Simulation summary

Task: estimate the r2SCAN+D3(BJ) result for Zn2Hg2Se2TeS [R3m, No. 160].
Answer: bulk modulus B 56 GPa

Q: What does GGA-PBEsol give for ZnCd3Te3S [R3m, No. 160]?
A: The bulk modulus B is 48 GPa.

Q: What does PET-OMAD-S (machine-learned potential) give for Sr3Zn6SbAs5 [P31m]?
A: The bulk modulus B is 56 GPa.

Q: What does PET-OMAD-S (machine-learned potential) give for MgZnSe2 [P63mc]?
A: The bulk modulus B is 53 GPa.

Q: What does GGA-PBE give for Hf3ZrN4 [Pm-3m]?
A: The bulk modulus B is 266 GPa.

Q: What does GGA-PBE give for Zn4Li4As3P [P-43m, No. 215]?
A: The bulk modulus B is 56 GPa.

Q: What does MACE-MPA-0 (machine-learned potential) give for TiV3Co8Sn4 [Pm-3m]?
A: The bulk modulus B is 178 GPa.

Task: estimate the PET-OMAD-S (machine-learned potential) result for Ti2CN [P4/mmm, No. 123].
Answer: bulk modulus B 259 GPa

Task: estimate the SevenNet-l3i5 (machine-learned potential) result for Ni7ZrHf3Ge6 [R-3m, No. 166].
Answer: bulk modulus B 166 GPa

Task: estimate the PET-OMat-S (machine-learned potential) result for WMo2CrN4 [P-3m1].
Answer: bulk modulus B 325 GPa

Q: What does GGA-PBE give for Al6P3Sb2As [C2, No. 5]?
A: The bulk modulus B is 66 GPa.

Experimentally, MgSiO3 (perovskite, Pnma) has a bulk modulus of 258 GPa (powder, static compression XRD).
Task: estimate the MACE-MPA-0 (machine-learned potential) result for magnesium metasilicate (MgSiO3) [C2/m, No. 12].
Answer: bulk modulus B 170 GPa

Q: What does PET-OMat-S (machine-learned potential) give for W6NbTa5 [Cm, No. 8]?
A: The bulk modulus B is 233 GPa.

Task: estimate the GGA-PBEsol result for Al3InO6 [R3, No. 146].
Answer: bulk modulus B 215 GPa

Task: estimate the MACE-MPA-0 (machine-learned potential) result for Al6GaInB4As12 [P1, No. 1].
Answer: bulk modulus B 72 GPa

Task: estimate the PET-OMat-S (machine-learned potential) result for Fe3Mn [Pm-3m, No. 221].
Answer: bulk modulus B 51 GPa

Q: What does GGA-PBEsol give for ThPTe [P4/nmm, No. 129]?
A: The bulk modulus B is 86 GPa.

Task: estimate the DFT-LDA result for PtCu4 [R-3m].
Answer: bulk modulus B 211 GPa

Q: What does PET-OMat-S (machine-learned potential) give for Mg3Cd2ZnSe6 [Cm]?
A: The bulk modulus B is 46 GPa.

Task: estimate the PBE+D3(BJ) result for Ga3AlSb4 [P-43m, No. 215].
Answer: bulk modulus B 52 GPa

Task: estimate the PET-MAD-S 1.6 (machine-learned potential) result for Li4PH [I4_1/a, No. 88].
Answer: bulk modulus B 28 GPa

Q: What does MACE-MPA-0 (machine-learned potential) give for ZrTa3C4 [P21/m]?
A: The bulk modulus B is 355 GPa.

Q: What does DFT-LDA give for Co2LaGe [R-3m, No. 166]?
A: The bulk modulus B is 113 GPa.

Experimentally, CaTiO3 (Pnma) has a bulk modulus of 176 GPa.
Q: What does r²SCAN give for cubic CaTiO3 [Pm-3m]?
A: The bulk modulus B is 195 GPa.